Calculated properties

| compound | case | method | remark | initial-state ΔBE(La 3d) vs. defect-free crystal (single atom at r = 1.6 Å from defect center) [eV] | initial-state ΔBE(La 3d) vs. defect-free crystal (single atom at r = 2.6 Å from defect center) [eV] | initial-state ΔBE(La 3d) vs. defect-free crystal (single atom at r = 2.7 Å from defect center) [eV] | initial-state ΔBE(La 3d) vs. defect-free crystal (single atom at r = 3.1 Å from defect center) [eV] | initial-state ΔBE(La 3d) vs. defect-free crystal (single atom at r = 3.8 Å from defect center) [eV] | initial-state ΔBE(La 3d) vs. defect-free crystal (single atom at r = 4.2 Å from defect center) [eV] |
|---|---|---|---|---|---|---|---|---|---|
| hexagonal lanthanum oxide | yttrium–oxygen complex (Y_{La}–O_{i}), defect charge -2, O site with CN = 4, host d(O–La) = 2.37–2.45 Å | r2SCAN | such values missed their lab check, which had only other elements | -0.28 | -0.02 | -0.38 | -0.11 | -0.01 | -0.25 |